Calculated properties

[DFT (PBEsol)] NbTaO₅ (Pmn2₁): formation energy from the elements = -2.83 eV per atom